Simulation summary

Q: What does PBEsol on HSE06 geometries give for a vacancy of Ge in rutile GeO2 (space group P42/mnm) (charge -1, spin 1/2, about Cs symmetry, nucleus: Ge with 6 O at 1.85 to 1.93 Å, 2.7 Å from the atom with the most spin) (remark: the state is in doubt)?
A: The ⁷³Ge quadrupolar coupling constant is 11.2 MHz and the integrated spin magnetization in the atom's Voronoi volume is -0.001 electrons.